According to PBE+D3(BJ), a vanadium-on-tantalum substitution in TaMoS₄ [#187] (1 in 4) has an a of 3.208 Å, a c of 11.96 Å, an avg. dopant–NN distance (6 neighbors) of 2.382 Å and an atomic volume change ΔΩ/Ω0 of -1.512 %. According to DFT (PBE), L10 PdPt has a volume per atom of 15.4 Å³/atom. According to r2SCAN meta-GGA, the neutral molybdenum vacancy in NbMoSe₂Te₂ [#187] (24-atom cell) has a near-Fermi-level density of states (DOS, window half-width ≈ 0.4 eV) of 0.631 states/eV per atom. At the HSE06 hybrid DFT level, B₂NP [#160] shows a computed direct band gap of 2.314 eV. At the PET-MAD-S 1.6+D3(BJ) (machine-learned potential) level, a free-standing 2D crystal of ordered Sn₀.₂₅Si₀.₇₅SSe (remark: doubtful: the cell and its end members may not have kept one structure) shows a mixing energy relative to isostructural SiSSe and SnSSe sheets of 48.42 meV atom⁻¹. At the DFT (PBE) level, the neutral fluorine vacancy in Cu₂NF [#115] (32-atom cell, from the pure elements) shows an energy of formation of 3.25 eV. According to PBEsol+D3(BJ), a (0001)-oriented surface of CaMg₂Bi₂ [#164] (15.2 Å film) (remark: doubtful: it includes the strain energy of another functional's geometry) has a surface energy of 0.82 J/m^2. At the optB86b-vdW level, a free-standing 2D crystal of ordered MoS₀.₅Se₁.₅ [#11] (2 layers) shows an orientationally averaged effective hole mass (harmonic average) of 1.377 m0.